Simulation summary

With HSE06+D3, we obtain for magnesium telluride (MgTe) in #164 a computed band gap of 2.82 eV. When MgTe (zincblende, F-43m) is measured, the band gap is 3.4 eV (direct, low temperature).

With HSE06, we obtain for Ni3GeSe4 in #42 a computed band gap of 0.00 eV.

Calculations on Ti3Zn in #139 with WC yield a computed band gap of 0.00 eV.

With HSE06, we obtain for Mn2FeGe3 in Cmmm a computed band gap of 0.00 eV.